RhAl (CsCl prototype), Σ3 (111)[1-10] symmetric tilt grain boundary, P on Rh site, one segregated atom for every 0.61 nm² of boundary
functional: RPBE
remark: not checked against measurements; the solute relaxes over 1 Å off that site
segregation energy from a substitutional site in bulk RhAl (negative if bound) (most stable site): -1.89 eV